crystal & symmetry & functional & imaginary part of the interband dielectric function at 0.5 eV & imaginary part of the interband dielectric function at 0.75 eV & imaginary part of the interband dielectric function at 1 eV & imaginary part of the interband dielectric function at 1.25 eV & imaginary part of the interband dielectric function at 1.5 eV & imaginary part of the interband dielectric function at 2 eV \\
\hline
tetragonal LaPd$_2$SbAs & P4/nmm, #129 & DFT-r2SCAN & 59 & 47 & 35 & 20 & 13 & 15 \\